First-principles data

We ran transition-state theory on r2SCAN+rVV10 on the reaction [C6H13S]* + Ru(tmm)(CO)3 → [C6H13S]Ru(tmm)(CO)2* + CO (Ru(tmm)(CO)3 = tricarbonyl(trimethylenemethane)ruthenium) at a full inhibitor layer of hexanethiol (bound by HexSH → C6H13S* + ½ H2; 5.7 per nm²) on clean ruthenium (0001) surface (1.57 nm² surface unit cell, gas-phase pressure of 10 Pa) (remark: not checked against measurements; a higher saddle may lie on the way; a spectator ligand has slipped on or left its metal; from a constrained structure, not a true saddle; with estimated vibrations) and found that its log10 kr (reverse reaction, kr in s⁻¹) at 250 °C is 0.1. When MeSO3H adsorbed on dried amorphous SiO2, with strained, exposed Si and 1.4 free OH per nm² (intact molecule, surface coverage 0.69 nm^-2) is calculated with r2SCAN+rVV10 (remark: one small patch, and a learned potential made the glass; the surface is metastable, as it has a lower form; at best metastable, as a reacted form is lower in r2SCAN+rVV10), the length of the shortest adsorbate-to-surface O-Si bond is 1.81 Å, the shortest hydrogen-to-acceptor distance, O-H···O, with the H from the adsorbate is 1.70 Å, the largest change in S-O bond length on adsorption is 0.073 Å, the largest change in O-H bond length on adsorption is 0.038 Å and the largest change in S-C bond length on adsorption is -0.010 Å. We ran HSE06 on interstitial H near the a-Al₂O₃/a-InGaZnO₄ interface (on the a-InGaZnO₄ side, 0.4 Å from interface 2, bonds: 1 O at charge +1, 1 In at charge -1, Fermi level at the valence band maximum of a-InGaZnO₄, chemical potential from H₂ molecules) (remark: one site in one model; its depth differs with its charge; not checked against measurements) and found that its defect formation energy in charge state -1 is 3.69 eV. When a-InGaZnO₄ with interstitial H is calculated with r2SCAN (remark: a learned potential made the glass; not checked against measurements; the RPA puts such levels lower in energy; some of its traps are shallow in r2SCAN, and may ionise in a larger cell), the standard deviation among sites of the thermodynamic charge transition level (+1/-1) is 0.19 eV and the spread (1σ) of the +1/-1 defect transition level over sites, once any downhill hop has occurred in each charge state is 0.19 eV. When the gas-phase reaction MoH(CO)₃⁻ → Mo(CO)₃ + H⁻ is calculated with ωB97M-V//ωB97X-D3(BJ) (remark: not checked against measurements; unsure, as CCSD(T) disagrees), the ΔE of dissociation at 0 K is 3.87 eV. When an ordered monolayer of the carboxylic acid C13H23F3O2 (R-COOH → RCOO* + ½ H2, R = 12,12,12-trifluorododecyl) on bare Cu(111) substrate (molecular coverage 4.55 nm⁻², 1 per periodic cell) is calculated with BEEF-vdW on rev-vdW-DF2 geometries (remark: this kind of calculation missed its lab check; such changes were mostly too negative), the WF shift vs. uncoated substrate is 0.49 eV. When a Ge-for-Si substitution paired with H in an interstitial position in beta-Si₃N₄ (charge +1, C1 symmetry, local vibrational mode: the highest of 4, mainly a stretch of N-H) is calculated with r2SCAN, the fraction of the mode's kinetic energy localized on the defect's H atom is 0.93, the modal KE fraction (N neighbour, 1.07 Å from defect H) is 0.07 and the tilt of the defect H atom's oscillation direction away from the c-axis is 1 deg. When Hf(NO3)4 adsorbed on bare TiN(100) (1.16 nm² cell, gas at 10 Pa) is calculated with transition-state theory on r2SCAN+rVV10 (remark: not checked against measurements; a lower, reacted state exists; the adsorbed molecule has a nearly broken bond), the log10(equilibrium coverage) of the molecularly adsorbed species at 250 °C, as a fraction of sites and with reactions neglected is 0.0. When low-k OSG hydrolysis in water with H₂SO₄ assisting (cluster Si(OSiH₃)₂(CH₃)-OSiH₃, Si-O bond broken) (3 extra explicit H2O, [preassociated etchant] = 1 M, associative mechanism) is calculated with ωB97M-V/SMD//B3LYP-D4 (remark: this method missed its lab check), the ΔG‡ at 25 °C (maximum rise in G from the reactants or any prior minimum) is 83.4 kJ mol⁻¹ and the log10 of the pseudo-first-order Eyring rate constant per bond in s⁻¹ at 25 °C and 1 mol/L preassociated etchant is -1.8. We ran PW6B95-D3(BJ)//ωB97X-D3(BJ) on the gas-phase oxidative addition PtCl2(CO) + H2 → PtH2Cl2(CO) (remark: the same calculation in ωB97M-V missed its lab check on transition metals' reaction enthalpies; a species has a lower, rearranged form) and found that its enthalpy of reaction at 298 K is -1.2 kJ mol⁻¹. We ran rev-vdW-DF2 on the reaction CH2CO* → CH2C* + O* on Mo(110) and found that its C-O separation at the saddle point for the dissociating bond is 1.79 Å, its imaginary frequency of the transition state (magnitude, rigid slab) is 494 cm^-1, its q_Bader(ads) at the TS is -1.43 e and its zero-point energy correction to the forward activation energy is -0.06 eV. When the reaction Zr-O + H2O → Zr-OH + H-O of one molecule with one Zr-O bond in ZrSiO₄ in the amorphous state (at one 2.02 Å bond picked for a low product, with the attacked Zr bonded to 6 O, and the leaving O to 3 Zr at angles of 92° and 159° to the bond, at the transition state) is calculated with r2SCAN+rVV10 (remark: a learned potential made the glass; other bonds change too; the attacked bond doesn't fully break; a higher saddle may lie on the way), the Zr···O separation of the attacked centre and the leaving atom is 2.28 Å, the r(Zr_attacked–O_molecule) is 2.29 Å, the r(O_mol···H_transferred) is 1.37 Å and the distance between the leaving O and the transferred H is 1.04 Å. We ran scalar-relativistic r2SCAN on a neutral H atom interacting with a neutral Te atom in vacuum (lowest-energy state found, with respect to the isolated atoms) (remark: not checked against measurements) and found that its interaction potential at an internuclear distance of 0.05 Å is 9689.4 eV, its interaction potential at an internuclear distance of 0.07 Å is 6047.0 eV, its interaction potential at an internuclear distance of 0.1 Å is 3509.5 eV, its interaction potential at an internuclear distance of 0.125 Å is 2427.3 eV, its interaction potential at an internuclear distance of 0.15 Å is 1772.5 eV and its interaction potential at an internuclear distance of 0.2 Å is 1058.9 eV. When the reaction Ba* + 2 F* + HI(g) → Ba vacancy + BaFI(g) + HF(g) at a top Ba atom (originally bonded to 7 F) on (111) BaF₂ (1.48 nm² slab cell) is calculated with r2SCAN+rVV10 (remark: this method missed its lab check on which materials etch), the overall reaction energy per removed atom is 5.54 eV. When a vacancy of O next to a vacancy of O in Si2N2O (Cmc21) (charge +1, spin 1/2, about Cs symmetry, nucleus: Si with 1 O at 1.63 Å and 3 N at 1.72 to 1.75 Å, 2.99 Å from the atom with the most spin, mean of 2 alike) is calculated with r2SCAN on HSE06 geometries (remark: this charge is never the stable one), the atomic spin population (Voronoi partitioning) is 0.005 electrons. When gas-phase HCl activation by W(CO)₅ through oxidative addition to yield WHCl(CO)₅ is calculated with CCSD(T)//ωB97X-D3(BJ) (remark: the same calculation in ωB97M-V missed its lab check on activation energies; its basis overbinds saddles with such heavy atoms, so the barrier is probably too low), the enthalpy of the singlet transition state relative to the separated reactants at 298 K is -30.1 kJ mol⁻¹.